DFT results

bare Co(0001) surface, ordered monolayer of the amine C8H19N (R-NH2 → RNH2*, R = octyl), packing density 5.44 molecules/nm², 2 per supercell / r2SCAN+rVV10 on rev-vdW-DF2 geometries (remark: not checked against measurements) / energy of reaction per attached molecule starting from the unfunctionalised substrate and the gas (negative if downhill) -1.33 eV / substrate work function before coating 5.13 eV
a-InGaZnO4, In atom (bonded to 5 O; 3.35 Å from the defect) at interstitial H (charge -1; as a hydroxyl; nearest metals Ga at 2.4 Å, Zn at 2.7 Å, In at 2.7 Å, Ga at 2.9 Å and Ga at 3.0 Å) / LAK on r2SCAN geometries (remark: such values missed their lab check, which had only other elements; a learned potential made the glass; metals trap two of the electrons, and in HSE06 such forms are almost never as stable as charge +1; includes a lasting rearrangement of the glass) / quadrupole coupling constant C_Q of ¹¹⁵In 233 MHz